First-principles data

HSE06 on r2SCAN geometries gives a Zn atom (bonded to 3 O; to 4 O without the defect; 2.58 Å from the defect) at an O vacancy holding one H (charge +1; as H on metal; the missing O was bonded to 2 In, 1 Ga and 1 Zn; nearest metals Ga at 1.7 Å, In at 2.4 Å, Zn at 2.6 Å, In at 2.8 Å and Zn at 3.2 Å) in amorphous-phase InGaZnO4 (remark: such values missed their lab check; a learned potential made the glass) a quadrupole coupling C_Q of ⁶⁷Zn of 50.4 MHz.